DFT results

With RPBE on rescaled r²SCAN geometries, we obtain for an isolated 1.95 nm thick (100) slab of OsAl (Pm-3m) (13 atomic layers, both faces Al-terminated, 300 K, current along [011]) (remark: not checked against measurements) a G<sub>ball</sub>/W (ΔE<sub>F</sub> = -0.2 eV) of 28.7 G₀/nm, a G<sub>ball</sub>/W (ΔE<sub>F</sub> = -0.1 eV) of 28.1 G₀/nm, a G<sub>ball</sub>/W (ΔE<sub>F</sub> = +0.1 eV) of 24.4 G₀/nm and a G<sub>ball</sub>/W (ΔE<sub>F</sub> = +0.2 eV) of 21.3 G₀/nm.
With r²SCAN, we obtain for a free-standing 1.75 nm thick (0001) film of TaSi2 (P6222) (8 atomic layers, 300 K, current along [11-20]) (remark: not checked against measurements) a G<sub>ball</sub>/W (ΔE<sub>F</sub> = -0.2 eV) of 10.2 G₀/nm, a G<sub>ball</sub>/W (ΔE<sub>F</sub> = -0.1 eV) of 11.1 G₀/nm, a G<sub>ball</sub>/W (ΔE<sub>F</sub> = +0.1 eV) of 10.5 G₀/nm and a G<sub>ball</sub>/W (ΔE<sub>F</sub> = +0.2 eV) of 10.5 G₀/nm.
With PBEsol on rescaled r²SCAN geometries, we obtain for an isolated 1.3 nm thick (110) slab of Al<sub>3</sub>Sc (scandium trialuminide) (Pm-3m) (9 atomic layers, both faces Al-terminated, with 4.2 F atoms/nm² adsorbed in an ordered layer on the top face, 300 K, current along [1-10]) (remark: not checked against measurements) a G<sub>ball</sub>/W (ΔE<sub>F</sub> = -0.2 eV) of 7.72 G₀/nm, a G<sub>ball</sub>/W (ΔE<sub>F</sub> = -0.1 eV) of 7.85 G₀/nm, a G<sub>ball</sub>/W (ΔE<sub>F</sub> = +0.1 eV) of 7.22 G₀/nm and a G<sub>ball</sub>/W (ΔE<sub>F</sub> = +0.2 eV) of 7.17 G₀/nm.
With r²SCAN, we obtain for a free-standing 1.83 nm thick (101) film of Al3Ti (I4/mmm) (D022 structure, 21 atomic layers, both faces Al-terminated and cut 0.87 Å above the next Al layer, 300 K, current along [1-1-1]) (remark: not checked against measurements) a G<sub>ball</sub>/W (ΔE<sub>F</sub> = -0.2 eV) of 11.6 G₀/nm, a G<sub>ball</sub>/W (ΔE<sub>F</sub> = -0.1 eV) of 10.8 G₀/nm, a G<sub>ball</sub>/W (ΔE<sub>F</sub> = +0.1 eV) of 8.40 G₀/nm and a G<sub>ball</sub>/W (ΔE<sub>F</sub> = +0.2 eV) of 7.56 G₀/nm.
With RPBE on rescaled r²SCAN geometries, we obtain for an isolated 1.13 nm thick (11-20) slab of MoP (molybdenum phosphide) (P-6m2) (7 atomic layers, with 5.6 H atoms/nm² adsorbed in an ordered layer on the top face, 300 K, current along [1-100]) (remark: not checked against measurements; functionals differ widely on its moments) a width-normalised Sharvin conductance G<sub>Sh</sub>/W of 3.40 G₀/nm, a Sharvin conductance per unit cross section G<sub>Sh</sub>/A of 0.231 ×10¹⁵ S/m², a conductance per unit cross section relative to bulk in the ballistic limit of 0.387, a σ/σ<sub>bulk</sub> in the constant relaxation time approximation with τ = τ<sub>bulk</sub> of 0.107 and a percentage of ballistic conductance carried by majority-spin electrons of 57 %.
Calculations on an isolated 1.27 nm thick (10-10) slab of Ti (titanium) (P6<sub>3</sub>/mmc) (10 atomic layers, both faces Ti-terminated and cut 0.85 Å above the next layer, 300 K, current along [0001]) with RPBE on rescaled r²SCAN geometries (remark: not checked against measurements; functionals differ widely on its moments) yield a G<sub>ball</sub>/W (ΔE<sub>F</sub> = -0.2 eV) of 7.34 G₀/nm, a G<sub>ball</sub>/W (ΔE<sub>F</sub> = -0.1 eV) of 7.65 G₀/nm, a G<sub>ball</sub>/W (ΔE<sub>F</sub> = +0.1 eV) of 9.95 G₀/nm and a G<sub>ball</sub>/W (ΔE<sub>F</sub> = +0.2 eV) of 12.0 G₀/nm.
Calculations on an isolated 0.62 nm thick (110) slab of CoSi (cobalt monosilicide) (P2<sub>1</sub>3) (12 atomic layers, both faces Si-terminated and cut 0.58 Å above the next Co/Si layer, with 3.7 Cl atoms/nm² adsorbed in an ordered layer on the top face, 300 K, current along [1-10]) with r²SCAN (remark: not checked against measurements; magnetic here, unlike the bulk, perhaps spuriously; functionals differ widely on its moments; very sensitive to the Fermi level) yield a width-normalised Sharvin conductance G<sub>Sh</sub>/W of 0.790 G₀/nm, a Sharvin conductance per unit cross section G<sub>Sh</sub>/A of 0.0988 ×10¹⁵ S/m², a conductance per unit cross section relative to bulk in the ballistic limit of 1.50, a σ/σ<sub>bulk</sub> in the constant relaxation time approximation with τ = τ<sub>bulk</sub> of 2.67, a percentage of ballistic conductance carried by majority-spin electrons of 87 % and a ballistic conductance relative to the clean film along the same crystal direction of 0.612.
With PBEsol on rescaled r²SCAN geometries, we obtain for an isolated 0.41 nm thick (100) slab of Ta<sub>2</sub>Si (ditantalum silicide) (I4/mcm) (4 atomic layers, both faces Si-terminated, 300 K, current along [010]) (remark: not checked against measurements) a G<sub>ball</sub>/W (ΔE<sub>F</sub> = -0.2 eV) of 2.91 G₀/nm, a G<sub>ball</sub>/W (ΔE<sub>F</sub> = -0.1 eV) of 2.78 G₀/nm, a G<sub>ball</sub>/W (ΔE<sub>F</sub> = +0.1 eV) of 2.78 G₀/nm and a G<sub>ball</sub>/W (ΔE<sub>F</sub> = +0.2 eV) of 3.33 G₀/nm.
Calculations on an isolated 1.04 nm thick (111) slab of AuAl<sub>2</sub> (purple gold) (Fm-3m) (9 atomic layers, both faces Al-terminated and cut 0.87 Å above the next Au layer, 300 K, current along [1-21]) with RPBE on rescaled r²SCAN geometries (remark: not checked against measurements) yield a G<sub>ball</sub>/W (ΔE<sub>F</sub> = -0.2 eV) of 9.99 G₀/nm, a G<sub>ball</sub>/W (ΔE<sub>F</sub> = -0.1 eV) of 9.21 G₀/nm, a G<sub>ball</sub>/W (ΔE<sub>F</sub> = +0.1 eV) of 9.34 G₀/nm and a G<sub>ball</sub>/W (ΔE<sub>F</sub> = +0.2 eV) of 7.85 G₀/nm.
With r²SCAN, we obtain for an isolated 0.65 nm thick (0001) slab of Os (osmium) (P6<sub>3</sub>/mmc) (3 atomic layers, with 7.7 Cl atoms/nm² adsorbed in an ordered layer on the top face, 300 K, current along [11-20]) (remark: not checked against measurements; the adsorbed atoms are so close that they probably repel and overlap) a G<sub>ball</sub>/W (ΔE<sub>F</sub> = -0.2 eV) of 9.30 G₀/nm, a G<sub>ball</sub>/W (ΔE<sub>F</sub> = -0.1 eV) of 9.01 G₀/nm, a G<sub>ball</sub>/W (ΔE<sub>F</sub> = +0.1 eV) of 9.27 G₀/nm and a G<sub>ball</sub>/W (ΔE<sub>F</sub> = +0.2 eV) of 9.53 G₀/nm.
With RPBE on rescaled r²SCAN geometries, we obtain for an isolated 3.1 nm thick (0001) slab of Pd<sub>2</sub>Al<sub>3</sub> (P-3m1) (30 atomic layers, both faces Al-terminated and cut 1.02 Å above the next Pd layer, 300 K, current along [11-20]) (remark: not checked against measurements) a G<sub>ball</sub>/W (ΔE<sub>F</sub> = -0.2 eV) of 22.7 G₀/nm, a G<sub>ball</sub>/W (ΔE<sub>F</sub> = -0.1 eV) of 22.9 G₀/nm, a G<sub>ball</sub>/W (ΔE<sub>F</sub> = +0.1 eV) of 20.2 G₀/nm and a G<sub>ball</sub>/W (ΔE<sub>F</sub> = +0.2 eV) of 20.2 G₀/nm.
With PBEsol + non-self-consistent spin-orbit coupling on rescaled r²SCAN geometries, we obtain for a free-standing 1.88 nm thick (110) film of PtAl2 (Fm-3m) (9 atomic layers, 300 K, current along [001]) (remark: not checked against measurements) a width-normalised Sharvin conductance G<sub>Sh</sub>/W of 15.1 G₀/nm, a Sharvin conductance per unit cross section G<sub>Sh</sub>/A of 0.623 ×10¹⁵ S/m², a conductance per unit cross section relative to bulk in the ballistic limit of 0.717 and a σ/σ<sub>bulk</sub> in the constant relaxation time approximation with τ = τ<sub>bulk</sub> of 0.459.